monoclinic Mo₄SSe₇ [Pm] / PBE0@PBE / calculated widest band gap in the vicinity of the Fermi level: 1.828 eV / calculated energy of the lowest unoccupied state relative to the highest occupied state: 1.828 eV